CoNi12Ge3 (space group P4/mmm) / DFT (r2SCAN) / density of states at the Fermi energy: 0.61 per eV per atom
Y6CTe5 (space group C2/m) / r²SCAN+rVV10 / density of states at the Fermi energy: 0.56 per eV per atom
tetragonal AlZn2Te4 (space group P-42m) / r²SCAN+rVV10 / density of states at the Fermi energy: 0.73 per eV per atom
monoclinic Al3Mg4 (space group C2/m) / DFT (r2SCAN) / density of states at the Fermi energy: 0.39 per eV per atom
orthorhombic CrHfB4 (space group Cmmm) / DFT (r2SCAN) / density of states at the Fermi energy: 0.24 per eV per atom
triclinic Zn5Cu2Ir2 (space group P-1) / DFT (r2SCAN) / density of states at the Fermi energy: 0.27 per eV per atom
monoclinic GaY4Te2Se (space group P2/m) / r²SCAN+rVV10 / density of states at the Fermi energy: 0.35 per eV per atom
rhombohedral Pu3MnLi4Se8 (space group R-3m) / DFT (r2SCAN) / density of states at the Fermi energy: 0.53 per eV per atom
Sc5Te4 (space group I4/m) / r²SCAN+rVV10 / density of states at the Fermi energy: 0.69 per eV per atom
Ti2MnPt9 (space group P4/mmm) / DFT (r2SCAN) / density of states at the Fermi energy: 0.58 per eV per atom
trigonal Be8OsMo3 (space group P3m1) / DFT (r2SCAN) / density of states at the Fermi energy: 0.26 per eV per atom
FeCrTe4 (space group P2/m) / r²SCAN+rVV10 / density of states at the Fermi energy: 0.40 per eV per atom
monoclinic Al2GaY2 (space group C2/m) / DFT (r2SCAN) / density of states at the Fermi energy: 0.51 per eV per atom
rhombohedral RhPb2NaO6 (space group R3) / DFT (r2SCAN) / density of states at the Fermi energy: 0.23 per eV per atom
cubic Ni3SrP3 (space group Pm-3n) / DFT (r2SCAN) / density of states at the Fermi energy: 0.60 per eV per atom
cubic AuCu4Dy (space group F-43m) / DFT (r2SCAN) / density of states at the Fermi energy: 0.52 per eV per atom